formula  space group  method  remark  result  expt.
P4/nmm PrOCl (001) on top of I4̄ Cu₂ZnSnSe₄ (100)  -  r²SCAN+rVV10  -  work of separation per unit area 0.295 J/m²; minimum distance across the interface d_min 3.29 Å; potential step due to the interface dipole 0.498 eV  -
I4/mmm VNi3(001) on F-43m BN(110)  -  r²SCAN+rVV10  this method failed a lab check: work of separation  work of separation per unit area 3.15 J/m²  -
P6̄m2 NbN (101̄0) on top of Pn3̄m Cu₂O (110)  -  r²SCAN+rVV10  -  minimum distance across the interface d_min 1.87 Å; potential step due to the interface dipole 1.01 eV  -
film of F4̄3m CdSe (100) on Fm3̄m LiI (100)  -  r²SCAN+rVV10 with HSE06 band edges  -  band offset VBM(CdSe) − VBM(LiI) 0.637 eV; band offset CBM(CdSe) − CBM(LiI) -2.94 eV  -
film of P4bm Ba₂TiSi₂O₈ (100) on Pnma Cs₂S (001)  -  r²SCAN+rVV10 with HSE06 band edges  -  band offset VBM(Ba₂TiSi₂O₈) − VBM(Cs₂S) -3.88 eV; band offset CBM(Ba₂TiSi₂O₈) − CBM(Cs₂S) -1.23 eV  -
I4̄2d AgAlSe₂ (101) on top of F4̄3m GaSb (110)  -  r²SCAN+rVV10  -  work of separation per unit area 0.508 J/m²; minimum distance across the interface d_min 2.52 Å; potential step due to the interface dipole 0.396 eV  -
hexagonal Si₃Ti₅  -  r2SCAN  -  formation enthalpy -0.80 eV/atom  formation enthalpy -580 kJ/mol, or -0.75 eV/atom (298 K)
P-3m1 PtTe2(0001) on Fm-3m ZrO2(111)  -  r²SCAN+rVV10 with HSE06 band edges  this method failed a lab check: a barrier's change between two metals on one substrate  φBn 1.70 eV; φBp 3.30 eV  -
Mg(OH)2 on WS2  -  r²SCAN+rVV10 with HSE06 band edges  this method failed a lab check: barrier for holes  band offset VBM(WS₂) − VBM(Mg(OH)₂) -0.182 eV  -
AsCa₂I  R3̄m  DD-r²SCANH with spin-orbit coupling  -  energy by which the lowest direct gap exceeds the band gap with the DD-r2SCANH functional 0.44 eV  -
Cmce KO (010) on top of Fm3̄m CaSe (100)  -  r²SCAN+rVV10  -  work of separation per unit area 0.491 J/m²; minimum distance across the interface d_min 2.32 Å; potential step due to the interface dipole -2.86 eV  -
Immm CsS (101) on top of Pna2₁ CdP₂ (100), fit 2  -  r²SCAN+rVV10  -  work of separation per unit area 0.500 J/m²; minimum distance across the interface d_min 2.58 Å; potential step due to the interface dipole -3.11 eV  -